Simulation summary

| formula | system | method | remark | result |
|---|---|---|---|---|
| SF<sub>4</sub> on the (101) face of low-cristobalite SiO<sub>2</sub> bearing 4.9 single silanol groups per nm² | 0.61 intact molecules per nm² | r²SCAN+rVV10 | this method missed its lab check | adsorption energy, defined as E(adsorbate/surface) − E(surface) − E(free adsorbate) -0.55 eV |
| H2S adsorbed on bare Si(100), with buckled dimers (p(2×2)) | coverage 0.85 per nm², intact | RPA@PBEsol//r²SCAN+rVV10 | the same calculation in CCSD(T)-corrected RPA+rSE missed its lab check; at best metastable, as a reacted form is lower in r2SCAN+rVV10 | adsorption energy, defined as E(adsorbate/surface) − E(surface) − E(free adsorbate) -0.74 eV |
| WF<sub>6</sub> on Ru(0001) with one hcp-hollow O per four surface Ru atoms in a (2×2) arrangement | 0.99 intact molecules per nm² | r²SCAN+rVV10 | not checked against measurements; partly dissociated, with a bond stretched by over 18%; a bond of the surface opens | adsorption energy, defined as E(adsorbate/surface) − E(surface) − E(free adsorbate) -0.93 eV |
| HfCl<sub>4</sub> adsorbed on hydroxylated monoclinic HfO<sub>2</sub>(-111), with 2.3 terminal OH, 2.3 bridging OH and 2.3 H<sub>2</sub>O per nm² | 0.76 intact molecules per nm² | r²SCAN+rVV10 | not checked against measurements; a bond of the surface opens | adsorption energy, defined as E(adsorbate/surface) − E(surface) − E(free adsorbate) -2.85 eV |
| MoF3 adsorbed on Mo(111) | - | optB88-vdW//rev-vdW-DF2 | the same calculation in rev-vdW-DF2 missed its lab check | energy of adsorption (negative = exothermic) -6.06 eV; E<sub>f</sub> [reference phases: Mo(s), HF(g), H<sub>2</sub>(g)] -4.89 eV |
| C<sub>2</sub>H<sub>6</sub> adsorbate on β-phase Si<sub>3</sub>N<sub>4</sub>(0001) with 6.0 F and 6.0 NH per nm² | 0.67 intact molecules per nm² | HSE06-D3//r²SCAN+rVV10 | not checked against measurements | adsorption energy, defined as E(adsorbate/surface) − E(surface) − E(free adsorbate) -0.28 eV |
| SiMe3(OH) adsorbed on bare α-Al2O3(0001) | 0.73 intact molecules per nm² | ωB97M-V//r²SCAN+rVV10 | not checked against measurements; at best metastable, as a reacted form is lower in r2SCAN+rVV10 | adsorption energy, defined as E(adsorbate/surface) − E(surface) − E(free adsorbate) -1.92 eV |
| Al(NMe2)3 adsorbed on hydroxylated anatase TiO2(001), with 4.7 terminal OH per nm² | 0.78 intact molecules per nm² | rev-vdW-DF2//r²SCAN+rVV10 | not checked against measurements; the real surface's reconstruction is left out; counts from the monomer, though the vapour can be largely dimers; at best metastable, as a reacted form is lower in r2SCAN+rVV10 | adsorption energy, defined as E(adsorbate/surface) − E(surface) − E(free adsorbate) -1.70 eV |
| HfCp2Me2 adsorbed on Co(0001), with a full layer of H in fcc hollows | coverage 1.19 per nm², intact | r²SCAN+rVV10 | not checked against measurements | adsorption energy, defined as E(adsorbate/surface) − E(surface) − E(free adsorbate) -0.73 eV |